Nb2C (P-3m1) (+2% biaxial strain in the (11-20) plane) was studied in HSE06 hybrid DFT, where its density of states within about 0.2 eV of the Fermi level equals 0.194 states/eV per atom, its mean Fermi velocity equals 3.450 10⁵ m/s, its energy relative to the unstrained cell equals 15.36 meV/atom and its mean in-plane stress, positive in tension equals 8.928 GPa.
Within GGA-PBEsol, Ge4NbRu5 (#123) is found to have a density of states within about 0.2 eV of the Fermi level of 0.427 states/eV per atom.
CoFePd6 (#123) (under biaxial strain of -1.5% in the (001) plane) was studied in MS-B86bl, where its density of states within about 0.2 eV of the Fermi level equals 0.773 states/eV per atom, its spin polarisation near the Fermi level equals -34.07 % and its largest spin moment on one atom equals 3.375 μB.
Ga2InNSb2 (#8) was studied in GGA-PBEsol, where its density of states within about 0.2 eV of the Fermi level equals 0.162 states/eV per atom.
AgLuPb (#186) was studied in AM05, where its density of states within about 0.2 eV of the Fermi level equals 0.167 states/eV per atom.
GeNi6Ti (#123) was studied in BLYP, where its density of states within about 0.2 eV of the Fermi level equals 0.435 states/eV per atom.
S4Se2Ta2W (#187) was studied in rev-vdW-DF2, where its density of states within about 0.2 eV of the Fermi level equals 0.597 states/eV per atom.
Ag2Ca3Ga (#123) (under biaxial strain of -1% in the (100) plane) was studied in HISS, where its density of states within about 0.2 eV of the Fermi level equals 0.536 states/eV per atom, its energy relative to the unstrained cell equals 1.283 meV/atom and its mean in-plane stress, positive in tension equals -0.721 GPa.
Br6CdRh (#148) was studied in GGA-PBEsol, where its density of states within about 0.2 eV of the Fermi level equals 0.715 states/eV per atom.
C2V3 (#63) was studied in rev-vdW-DF2, where its density of states within about 0.2 eV of the Fermi level equals 0.486 states/eV per atom.
Within GGA-PBEsol, Hf2OsP2Pd (#115) is found to have a density of states within about 0.2 eV of the Fermi level of 0.021 states/eV per atom, a shear modulus (Hill average) of 51.91 GPa, a Young's modulus (Hill average) of 141.7 GPa, an elastic constant C11 of 260.9 GPa, an elastic constant C12 of 119.4 GPa and an elastic constant C13 of 148.4 GPa.
Within GGA-PBEsol, Au6SnSr2 (#225) is found to have a density of states within about 0.2 eV of the Fermi level of 0.355 states/eV per atom.